Computed values

oxygen on Pt(111) / the mean of r²SCAN and BEEF-vdW / E_ads(O) at 1/4 ML: -1.06 eV / differential adsorption energy of oxygen on going from 1/4 to 1/2 monolayer: -0.53 eV / incremental adsorption energy of O from 1/2 to 1 ML coverage: 0.6 eV / O–surface stretching frequency at 1/4 ML: 461 cm⁻¹ / E(swapped) − E(unswapped) for the top two layers under oxygen: 0.00 eV/atom
Bi jump along Si(0)-Si(2+)-O in model B of the SiO2/Si(001) interface (entry 60, with Si-Si distance 2.37 Å and Si-O-Si angle 158°) / hybrid DFT (HSE06) / formation energy (reference: atom in c-Si): 1.17 eV
O_ads on Co(0001) (O2 dose 1.4 L, dosing temperature 350 K) / BEEF-vdW (VASP) / differential E_ads(O) at final coverage: -2.44 eV / average adsorption energy per O atom: -2.42 eV
(20-21) grain boundary in Ru with O at interstitial site 2, in a 3-fold supercell / PET-MAD (a learned potential) / segregation energy per defect: -0.9 eV / GB expansion e_GB: 0.183 angstrom
O* on +2.7%-strained Cu_ML/Ni/Cu(111) / the mean of r²SCAN and BEEF-vdW / E_ads(O) at 1/4 ML: -1.71 eV / differential adsorption energy of oxygen on going from 1/4 to 1/2 monolayer: -0.45 eV / E(swapped) − E(unswapped) for the top two layers under oxygen: -0.36 eV/atom
Pb hopping along Si⁰-Ge(for Si³⁺)-O at a Si(001)/SiO2 interface, model B (entry 4: Si-Si 2.36 Å, Si-O-Si 134°) at +2.5% strain / PET-MAD (a learned potential) / net energy change on hopping: -0.550 eV
P dopant occupying void site 2, surrounded by 3 Zr and 3 Si atoms, in the film of amorphous-Zr0.50Si0.50-on-Si contact sample 2 / a tunnelling model on HSE06+SOC / log base 10 of the area-specific contact resistance in Ω cm²: -8.72
insertion reaction Ga(OH) + H3Si–Cl → H3Si–Ga(OH)–Cl / MP2 (PySCF, basis: jun-cc-pV(Q+d)Z) / binding energy (BE) of the intermediate complex: 13.62 kJ/mol